Calculated properties

Calculations on the (001) surface of Ga2Au8Sc (C2/m, #12) (t_film = 13.0 Å) with HISS (remark: doubtful: it includes the strain energy of another functional's geometry) yield a surface energy of 0.87 J/m2.

Calculations on FePt3Ni4 (Immm) with PBEsol yield an energy of formation of -0.12 eV/atom.

Calculations on CdZnHg2STe3 (Amm2) with Stillinger-Weber (force field) yield a shear modulus (Hill average) of 18.97 GPa, a Young's modulus (Hill average) of 50.32 GPa, a highest zone-centre vibration of the computed cell of 343.0 cm⁻¹, an energy of mixing from CdHg3STe3 and CdZn3STe3 in the Amm2 structure of 0.653 meV/atom, a Poisson's ratio (Hill average) of 0.326 and a longitudinal speed of sound in a polycrystal of 3.273 km/s.

With WC, we obtain for the (100) surface of Al2Ag2La (I4/mmm, #139) (t_film = 9.0 Å) (remark: doubtful: it includes the strain energy of another functional's geometry) a surface energy of 1.24 J/m2.

With PBEsol, we obtain for the (110) surface of Fe4TaHf3 (P4/mmm, #123) (t_film = 4.3 Å) a work function of 4.06 eV.

Calculations on Sr2Au (Pnnm) with HSE06 yield a density of states within about 0.4 eV of the Fermi level of 0.552 states/eV per atom.

Calculations on Tl substituting for In in MgIn2Bi (P4/mmm) (1 in 16) with r2SCAN+SOC yield a density of states within about 0.4 eV of the Fermi level of 0.408 states/eV per atom.

With HISS+SOC, we obtain for SrMg2Sn2 (P4/nmm) a computed band gap of 0.00 eV.

Calculations on the (11-20) surface of MoScO2 (R-3m, #166) (t_film = 9.1 Å) with r2SCAN+rVV10 (remark: doubtful: a missing or small moment may come from starting with too little spin, or none) yield a surface energy of 0.77 J/m2.

With r2SCAN, we obtain for the (010) surface of lead(II) sulfide (P2_1/m, #11) (t_film = 6.0 Å) a computed smallest direct gap of 1.321 eV. Measurements on bulk PbS (rocksalt, Fm-3m) find a smallest direct gap of 0.41 eV (300 K, direct).

With HSE06, we obtain for the Ni_V defect in VTa4N5 (P-6m2, #187) (1 out of 4) a density of states within about 0.4 eV of the Fermi level of 0.097 states/eV per atom, a spin polarisation near the Fermi level of 34.76 %, a net spin moment of the cell of 3.476 μB and a largest spin moment on one atom of 1.109 μB.

With r2SCAN+SOC, we obtain for a neutral Cu vacancy (site 4 of 5) in Pt4NiCu11 (Fmmm) (32-atom cell, from the pure elements) (remark: doubtful: it includes the strain energy of another functional's geometry) a defect formation energy of 1.36 eV.